Calculated properties

CaH2 in Fm-3m, #225, CaF2-type starting structure by DFT (LDA) => total energy with respect to the rutile-type structure -123.6 meV/atom
PbO2 in I41/amd by DFT (r2SCAN) => total energy with respect to the rutile-type structure 77.40 meV/atom